DFT results

At the r2SCAN0 level, CaMnSe2O8 (C2/m) (on the lattice of CaMnS2O8) shows a magnetic moment of 0.42 μB/atom.
At the HSE06 level, PtVS<sub>3</sub>Te (P3m1) (on the lattice of SnPtS3Te) shows a magnetic moment of 0.23 μB/atom.
According to HSE06, Co<sub>4</sub>Pt<sub>3</sub>Ni (C222) (remark: doubtful: the cell isn't fully relaxed) has a magnetic moment of 1.29 μB/atom.
At the HSE06 level, gadolinium disilicate (C2/m) (at 10 GPa) shows a magnetic moment of 1.27 μB/atom.
According to TM, MnLaSi (P4/nmm) (on the lattice of LaMnGe) has a magnetic moment of 0.63 μB/atom. In experiments on unstrained MnLaSi (PbFCl type, P4/nmm), the saturation moment per atom is 0.08 μB.
According to PBEsol, RhVSb (F-43m) (at 2.5 GPa) has a magnetic moment of 0.33 μB/atom.
According to vdW-DF-C09, rhombohedral lanthanum iron oxide (+1.2% biaxial strain in the (0001) plane) has a magnetic moment of 0.73 μB/atom. As measured, unstrained LaFeO3 (orthorhombic perovskite, Pnma) has a saturation moment per atom of 0.0088 μB (single crystal, in a saturating field, weak ferromagnetic moment of canted antiferromagnet).
According to LDA, AgNi<sub>2</sub>Sb (Fm-3m) (on the lattice of Ni2CuSb) has a magnetic moment of 0.00 μB/atom.